SCAN gives AlW2O6 [P4_2/mnm] a net magnetic moment of 0.0 μB/atom.
DFT-r2SCAN gives Ni7In4Ge3 [P6/m] a net magnetic moment of 0.0 μB/atom.
DFT-r2SCAN gives Y4GaN3 [P6_3/mmc] a net magnetic moment of 0.0 μB/atom.
DFT-r2SCAN predicts that CsScO2 [Pna21] has a net magnetic moment of 0.0 μB/atom.